First-principles data

Crystal & Symmetry & Method & R2SCAN gap without the coupling [eV] \\
\hline
F10MgZr2 & C2/c & r²SCAN & 6.68 \\
CF2Sc2 & P-3m1 & r²SCAN & 1.25 \\
Ga4I5Na & I4/m & r²SCAN & 1.94 \\
Sb2Sr2Zn & Ibam & r²SCAN & 0.21 \\
SrCu2F8 & C2/m & r²SCAN & 1.17 \\
C12H12N4S2 & P2_1/c & r²SCAN & 2.98 \\
Mg(SCN)2·4H2O & P2_1/c & r²SCAN & 4.69 \\
Cs2VO4H & Cmc21 & r²SCAN & 4.05 \\